DFT results

With transition-state theory on r²SCAN+rVV10, we obtain for the reaction hexyne → C6H10* (in which its C bonds to the surface's N; hexyne = 3-hexyne) on bare cubic TaN(100), distorted (10 Pa gas pressure, 1.54 nm² cell) (remark: this method missed its lab check on sticking probabilities; a structure isn't fully relaxed; the ideal slab's distortion is peculiar to this cell; the product can fall back, so it assumes a further step that takes 1 s; with estimated vibrations) a common logarithm of the net per-site reaction rate in s⁻¹ at 150 °C, competition from other reactions ignored of -3.5, a common logarithm of the net per-site reaction rate in s⁻¹ at 250 °C, competition from other reactions ignored of -1.9, a common logarithm of the net per-site reaction rate in s⁻¹ at 350 °C, competition from other reactions ignored of -1.8 and a common logarithm of the net per-site reaction rate in s⁻¹ at 450 °C, competition from other reactions ignored of -1.8.
Calculations on the reaction RuCpEt(CO)2 → Ru(C5H5)Et(CO)* + CO* (RuCpEt(CO)2 = dicarbonyl(cyclopentadienyl)(ethyl)ruthenium) at a full inhibitor layer of acetic acid (bound by AcOH → C2H3O2* + ½ H2; 5.6 per nm²) on clean TiN (100) facet (10 Pa gas pressure, 1.78 nm² cell) with transition-state theory on rev-vdW-DF2//r²SCAN+rVV10 (remark: not checked against measurements; a product has no bond to the surface, and might desorb; an unconfirmed saddle; its electronic state is in doubt; the product can fall back, so it assumes a further step that takes 1 s; with estimated vibrations) yield a common logarithm of the net per-site reaction rate in s⁻¹ at 150 °C, competition from other reactions ignored of -37.9, a common logarithm of the net per-site reaction rate in s⁻¹ at 250 °C, competition from other reactions ignored of -33.8 and a common logarithm of the net per-site reaction rate in s⁻¹ at 350 °C, competition from other reactions ignored of -31.0.
Calculations on the reaction [C8H17O3P]H* + HfCp(NMe2)3 → [C8H17O3P]Hf(C5H5)(NMe2)2* + HNMe2 (HfCp(NMe2)3 = (cyclopentadienyl)tris(dimethylamido)hafnium) at a full inhibitor layer of octylphosphonic acid (bound by OctPO3H2 → PC8H18O3* + ½ H2; 5.4 per nm²) on bare (111) face of copper (10 Pa gas pressure, 1.48 nm² cell) with transition-state theory on optB88-vdW//r²SCAN+rVV10 (remark: not checked against measurements; from a constrained structure, not a true saddle; the final products' energy is unknown; with estimated vibrations) yield a common logarithm of the net per-site reaction rate in s⁻¹ at 150 °C, competition from other reactions ignored of -127.0, a common logarithm of the net per-site reaction rate in s⁻¹ at 250 °C, competition from other reactions ignored of -103.2 and a common logarithm of the net per-site reaction rate in s⁻¹ at 350 °C, competition from other reactions ignored of -87.0.
Calculations on the reaction HfCpCl3 → Hf(C5H5)Cl2* + Cl* (HfCpCl3 = trichloro(cyclopentadienyl)hafnium) at a full inhibitor layer of butanethiol (bound by BuSH → C4H9S* + ½ H2; 6.1 per nm²), less one molecule per cell, on bare (110) face of tungsten (10 Pa gas pressure, 1.48 nm² cell) with transition-state theory on r²SCAN+rVV10 (remark: not checked against measurements; from a constrained structure, not a true saddle; the inhibitors move aside, over an unknown barrier; the product can fall back, so it assumes a further step that takes 1 s; the reference layer relaxed to a lower form; the top may be a constrained point on the way into the layer; with estimated vibrations) yield a common logarithm of the net per-site reaction rate in s⁻¹ at 150 °C, competition from other reactions ignored of -28.0, a common logarithm of the net per-site reaction rate in s⁻¹ at 250 °C, competition from other reactions ignored of -25.5 and a common logarithm of the net per-site reaction rate in s⁻¹ at 350 °C, competition from other reactions ignored of -23.7.
Calculations on the reaction Ru(EtCp)2 → C14H17Ru* + H* (by C-H scission; Ru(EtCp)2 = bis(ethylcyclopentadienyl)ruthenium) at a full inhibitor layer of phenol (bound by phenol → C6H5O* + ½ H2; 2.5 per nm²), less one molecule per cell, on bare (0001) face of ruthenium (10 Pa gas pressure, 1.57 nm² cell) with transition-state theory on r²SCAN+rVV10 (remark: not checked against measurements; an unconfirmed saddle; assumes that the H is carried off; with estimated vibrations) yield a common logarithm of the net per-site reaction rate in s⁻¹ at 150 °C, competition from other reactions ignored of 4.0, a common logarithm of the net per-site reaction rate in s⁻¹ at 250 °C, competition from other reactions ignored of 3.3 and a common logarithm of the net per-site reaction rate in s⁻¹ at 350 °C, competition from other reactions ignored of 2.6.
Calculations on the reaction Co(C5H5)* + H2 → CoH(C5H5)* + H* (with that H on an atom that held the fragment) on O-Co(C5H5)*-modified a-Al2O3 (7.2 OH per square nanometre), the chemisorbed product of O-H* + CoCp2 → O-Co(C5H5)* + CpH (10 Pa gas pressure, 1.11 nm² cell) with transition-state theory on r²SCAN+rVV10 (remark: not checked against measurements; includes a rearrangement of the surface; its electronic state is in doubt; one patch of a glass that a learned potential made; the precursor's own reaction is doubtful; the product can fall back, so it assumes a further step that takes 1 s; the product is barely a minimum; the reference surface isn't in its lowest form; the slab has a lower form; with estimated vibrations) yield a common logarithm of the net per-site reaction rate in s⁻¹ at 150 °C, competition from other reactions ignored of -14.9, a common logarithm of the net per-site reaction rate in s⁻¹ at 250 °C, competition from other reactions ignored of -14.4, a common logarithm of the net per-site reaction rate in s⁻¹ at 350 °C, competition from other reactions ignored of -14.1 and a common logarithm of the net per-site reaction rate in s⁻¹ at 450 °C, competition from other reactions ignored of -13.8.
Calculations on the reaction O-H* + Ru(EtCp)(NC4H4) → O-Ru(NC4H4)* + EtCpH (Ru(EtCp)(NC4H4) = (ethylcyclopentadienyl)(pyrrolyl)ruthenium) on amorphous Ta2O5 with 4.7 OH per nm² (1.27 nm² cell, gas at 10 Pa) with transition-state theory on rev-vdW-DF2//r²SCAN+rVV10 (remark: this method missed its lab check on sticking probabilities; one patch of a glass that a learned potential made; the slab has a lower form) yield a common logarithm of the net per-site reaction rate in s⁻¹ at 150 °C, competition from other reactions ignored of -15.8, a common logarithm of the net per-site reaction rate in s⁻¹ at 250 °C, competition from other reactions ignored of -9.4, a common logarithm of the net per-site reaction rate in s⁻¹ at 350 °C, competition from other reactions ignored of -6.5 and a common logarithm of the net per-site reaction rate in s⁻¹ at 450 °C, competition from other reactions ignored of -5.5.
With transition-state theory on r²SCAN+rVV10, we obtain for the reaction O-H* + Ru(EtCp)2 → O-Ru(EtCp)* + EtCpH (Ru(EtCp)2 = bis(ethylcyclopentadienyl)ruthenium) at a full inhibitor layer of (dimethylamino)trimethylsilane (bound by SiMe3(NMe2) + H* → SiC3H9* + C2H7N; 2.8 per nm²) on ZnO(0001) (wurtzite, hydroxylated, bridging OH 5.6/nm²) (10 Pa gas pressure, 1.44 nm² cell) (remark: not checked against measurements; from a constrained structure, not a true saddle; the final products' energy is unknown; the polar slab has an unscreened field; with estimated vibrations) a common logarithm of the net per-site reaction rate in s⁻¹ at 150 °C, competition from other reactions ignored of -52.7, a common logarithm of the net per-site reaction rate in s⁻¹ at 250 °C, competition from other reactions ignored of -42.9 and a common logarithm of the net per-site reaction rate in s⁻¹ at 350 °C, competition from other reactions ignored of -36.2.
Calculations on the reaction Si-H* + MoO2Cl2 → Si-(MoO2Cl2·H)* on hydrogen-passivated Si0.5Ge0.5(100)-(2×1) surface with a single H on every dimer atom (10 Pa gas pressure, 1.22 nm² cell) with transition-state theory on r²SCAN+rVV10 (remark: this method missed its lab check on sticking probabilities; one random arrangement of the alloy; the product can fall back, so it assumes a further step that takes 1 s; with estimated vibrations) yield a common logarithm of the net per-site reaction rate in s⁻¹ at 150 °C, competition from other reactions ignored of -6.1, a common logarithm of the net per-site reaction rate in s⁻¹ at 250 °C, competition from other reactions ignored of -7.6, a common logarithm of the net per-site reaction rate in s⁻¹ at 350 °C, competition from other reactions ignored of -8.5 and a common logarithm of the net per-site reaction rate in s⁻¹ at 450 °C, competition from other reactions ignored of -9.2.
With transition-state theory on HSE06-D3(BJ)//r²SCAN+rVV10, we obtain for the reaction [C6H6N]* + ZrCl4 → Cl* + [C6H6N]ZrCl3 at a full inhibitor layer of aniline (bound by aniline + OH* → C6H6N* + H2O; 4.2 per nm²), less one molecule per cell, on amorphous HfO2 with 6.7 OH/nm² (10 Pa gas pressure, 1.19 nm² cell) (remark: not checked against measurements; from a constrained structure, not a true saddle; in the adsorbed product the ligand only bridges to the surface; one patch of a glass that a learned potential made; the constraint may raise the top; the products lie above the transition state; with estimated vibrations) a common logarithm of the net per-site reaction rate in s⁻¹ at 150 °C, competition from other reactions ignored of -6.5, a common logarithm of the net per-site reaction rate in s⁻¹ at 250 °C, competition from other reactions ignored of -2.7 and a common logarithm of the net per-site reaction rate in s⁻¹ at 350 °C, competition from other reactions ignored of -0.1.
With transition-state theory on rev-vdW-DF2//r²SCAN+rVV10, we obtain for the reaction N-H* + Hf(NMe2)4 → N-Hf(NMe2)3* + HNMe2 (Hf(NMe2)4 = tetrakis(dimethylamido)hafnium) at a full inhibitor layer of pinacolborane (bound by HBpin + H* → BC6H12O2* + H2; 1.7 per nm²), less one molecule per cell, on amorphous Si3N4 with 4.3 NH2 and 4.3 NH per nm² (1.16 nm² cell, gas at 10 Pa) (remark: not checked against measurements; crowded by its periodic images; its edge-sharing tetrahedra may be unusually reactive; one patch of a glass that a learned potential made; the slab has a lower form; with estimated vibrations) a common logarithm of the net per-site reaction rate in s⁻¹ at 150 °C, competition from other reactions ignored of 1.2, a common logarithm of the net per-site reaction rate in s⁻¹ at 250 °C, competition from other reactions ignored of -0.5 and a common logarithm of the net per-site reaction rate in s⁻¹ at 350 °C, competition from other reactions ignored of -1.7.
With transition-state theory on rev-vdW-DF2//r²SCAN+rVV10, we obtain for the reaction O-[C3H9Si]* + Hf(NMe2)4 → O-Hf(NMe2)3* + [C3H9Si]NMe2 (Hf(NMe2)4 = tetrakis(dimethylamido)hafnium) at a full inhibitor layer of (dimethylamino)trimethylsilane (bound by SiMe3(NMe2) + H* → SiC3H9* + C2H7N; 3.4 per nm²) on Si(100)-(2×1), with one OH and one H on each dimer, and every OH on the same side of the row (1.18 nm² cell, gas at 10 Pa) (remark: not checked against measurements; from a constrained structure, not a true saddle; the final products' energy is unknown; with estimated vibrations) a common logarithm of the net per-site reaction rate in s⁻¹ at 150 °C, competition from other reactions ignored of -53.6, a common logarithm of the net per-site reaction rate in s⁻¹ at 250 °C, competition from other reactions ignored of -44.4 and a common logarithm of the net per-site reaction rate in s⁻¹ at 350 °C, competition from other reactions ignored of -38.1.